Crystal & Space group & Case & Functional & Result & observed \\
\hline
Ga1 Ge2 Sc1 Te5 & P3m1 & - & DFT (LDA) & average DOS within approximately ±0.2 eV of the Fermi level 0.369 states/eV per atom & - \\
L12 MgAg$_3$ & Pm-3m & +1% (001) biaxial strain & optB88-vdW & average DOS within approximately ±0.2 eV of the Fermi level 0.284 states/eV per atom; mean magnitude of the group velocity on the Fermi surface 12.91 10⁵ m/s; elastic strain energy 1.235 meV atom⁻¹; mean biaxial stress (tension positive) 0.893 GPa & - \\
Ge2 Ni1 Pt1 & Pmc2$_1$ & uniaxial strain ε = +1% along [001] & DFT-PBE & average DOS within approximately ±0.2 eV of the Fermi level 0.303 states/eV per atom; elastic strain energy 0.587 meV atom⁻¹; longitudinal stress in uniaxial tension (+) or compression (−) 1.177 GPa & - \\
D022 VPt3 & I4/mmm & -2% uniaxial strain along [110] & DFT-PBE & average DOS within approximately ±0.2 eV of the Fermi level 0.882 states/eV per atom; mean magnitude of the group velocity on the Fermi surface 3.317 10⁵ m/s; spin polarization near the Fermi level 27.47 %; highest spin moment of any atom 0.591 μB & unstrained VPt3 (phase not stated): ordered moment 1 μB (for V, 1.7 K, atomically ordered) \\
Al4 Co1 & C2/m & at 10 GPa & DFT-PBEsol & average DOS within approximately ±0.2 eV of the Fermi level 0.395 states/eV per atom & - \\
copper(II) oxide & P6$_3$mc & - & DFT-PBEsol & average DOS within approximately ±0.2 eV of the Fermi level 1.113 states/eV per atom; mean magnitude of the group velocity on the Fermi surface 2.293 10⁵ m/s & - \\
Pb1 S2 Se2 Ti1 & P3m1 & in the unit cell of TiSnS$_2$Se$_2$ & optB88-vdW & average DOS within approximately ±0.2 eV of the Fermi level 0.292 states/eV per atom & - \\
NbW2Mo2 & Fmmm & +1% biaxial strain in the (100) plane & DFT-PBEsol & average DOS within approximately ±0.2 eV of the Fermi level 0.496 states/eV per atom; elastic strain energy 4.787 meV atom⁻¹; mean biaxial stress (tension positive) 5.020 GPa & - \\
Pt3 S1 Se4 Te1 & Cm & at 1 GPa & DFT (LDA) & average DOS within approximately ±0.2 eV of the Fermi level 0.242 states/eV per atom & - \\
Mo1 Ru1 & P-6m2 & at 2.5 GPa & DFT (LDA) & average DOS within approximately ±0.2 eV of the Fermi level 0.897 states/eV per atom; mean magnitude of the group velocity on the Fermi surface 5.098 10⁵ m/s & - \\
ordered Hf$_{0.5}$Zr$_{0.5}$ & P-6m2 & at 3 GPa & DFT-r2SCAN & average DOS within approximately ±0.2 eV of the Fermi level 0.745 states/eV per atom; mean magnitude of the group velocity on the Fermi surface 3.707 10⁵ m/s & - \\
Sn2Al5 & I4/mmm & - & DFT-PBE & average DOS within approximately ±0.2 eV of the Fermi level 0.444 states/eV per atom & - \\
Ba2 Bi1 O6 Ta1 & P4/mmm & at 4 GPa & DFT (LDA) & average DOS within approximately ±0.2 eV of the Fermi level 0.104 states/eV per atom & - \\
Ni2AsBi & P-6m2 & +1.5% biaxial strain in the (0001) plane, other dimensions held & DFT-PBE & average DOS within approximately ±0.2 eV of the Fermi level 0.665 states/eV per atom; mean magnitude of the group velocity on the Fermi surface 5.211 10⁵ m/s & - \\
D022 VNi3 & I4/mmm & - & DFT-PBE & average DOS within approximately ±0.2 eV of the Fermi level 0.664 states/eV per atom; mean magnitude of the group velocity on the Fermi surface 2.732 10⁵ m/s & - \\
Nb1 S4 V1 & - & atomically thin sheet, uniaxial strain ε$_{xx}$ = +1%, x ∥ shortest lattice vector & WC & average DOS within approximately ±0.2 eV of the Fermi level 0.564 states/eV per atom; spin polarization near the Fermi level -30.24 %; highest spin moment of any atom 0.881 μB & - \\